[r2SCAN ΔSCF on r2SCAN+rVV10 geometries] clean NiSi(010) (Pnma setting, b the shortest axis), B atom (in B2H5; bonded to 4 H and B) of reacted B2H6 (split into B2H5 (on Ni and Si) and H (on Si)), coverage 0.89 per nm² (remark: its lab check passed, but had no case like this; the thin slab distorts; the surface is metastable, as it has a lower form; other products may be lower): Fermi-referenced B 1s XPS binding energy calibrated to a single measured peak = 189.24 eV